Crystal, Symmetry, Case, Functional, Remark, Work function [eV]
Ti2TaNb3, P-1, "(010) surface, thickness t = 16.0 Å", PBEsol, -, 3.7
Ag9Cu, P4/mmm, "(110) surface, 8.1 Å film", LDA, -, 4.7
Au3In2Sn, -, "(010)-cut slab, slab thickness of about 8 Å, indexed in the ordered cell, In atoms nearest the surface replaced with Bi", HSE06, -, 4.1
Ti3Mo2, R-3m, "(0001) surface, 13.7 Å film", WC, -, 3.2
TiCrAs, P-62m, "(10-10) surface, thickness t = 11.4 Å", r2SCAN, doubtful, 4.0
Mg8ScPt6, R-3, "(11-20) surface, thickness t = 7.7 Å", r2SCAN+SOC, -, 4.0
NbSe5, -, "I substituting for Se (next to 1 Nb and 2 Se) in a sheet, 1 in 30", r2SCAN, doubtful, 4.8
CuIn2AsSe2, I-4m2, "(100) surface, thickness t = 6.3 Å", AM05, doubtful, 4.3